compound	space group	case	method	remark	result
NbCo2Zn	Fm-3m, no. 225	-	r2SCAN+SOC	-	net magnetic moment 0.26 μB/atom
Pb3SnSe2Te2	R3m, no. 160	-	DFT-r2SCAN	-	lowest optical phonon at the zone centre (negative if imaginary) 13.54 cm⁻¹
half-Heusler ZrCoAs	-	under biaxial strain of +1.2% in the (001) plane	DFT (LDA)	-	energy relative to the unstrained cell 4.687 meV/atom; mean in-plane stress, positive in tension 4.032 GPa
TaWV2Ge2	P4mm, no. 99	-	DFT-HSE06	-	volume 14.7 Å³/atom
Nb3Cu	Pm-3n, no. 223	-	mBEEF	-	density of states within about 0.2 eV of the Fermi level 1.299 states/eV per atom
NiAu3Al8	Pm-3m, no. 221	-	DFT-PBEsol	doubtful; without LO-TO splitting	highest zone-center phonon frequency 319 cm-1
Ta2Zr5	I4/mmm	-	DFT-r2SCAN	-	lowest optical phonon at the zone centre (negative if imaginary) 53.11 cm⁻¹
Ti2WC2Si	P6_3mc, no. 186	-	PET-OMAD-S (machine-learned potential)	-	elastic constant C44 174.2 GPa; Poisson's ratio (Hill average) 0.254; longitudinal speed of sound in a polycrystal 6.803 km/s; transverse speed of sound in a polycrystal 3.907 km/s; elastic Debye temperature 569.6 K
Ba2SrWO6	R-3	-	DFT-r2SCAN	doubtful: it includes the strain energy of another functional's geometry	formation energy -3.02 eV/atom
TiMoSi3C5	P3m1, no. 156	-	DFT-r2SCAN	-	volume 11.4 Å³/atom
K2ScTlI6	R3	-	DFT-r2SCAN	-	static dielectric constant 9.5
Hf3Co4Zn	R-3m, no. 166	-	r2SCAN+rVV10	-	density of states within about 0.2 eV of the Fermi level 0.347 states/eV per atom; spin polarisation near the Fermi level 54.73 %; largest spin moment on one atom 1.090 μB